1. ZnCu5 (P4/mmm): DFT-HSE06 average volume per atom 12 Å3/atom
2. XA-type Mn2FeAl: DFT (LDA) (remark: doubtful) electronic DOS in a window of about ±0.2 eV centered on the Fermi energy 1.419 states/eV per atom, average Fermi velocity 1.238 10⁵ m/s, spin polarisation near the Fermi level 62.44 %, largest local magnetic moment (spin contribution) 1.454 Bohr magnetons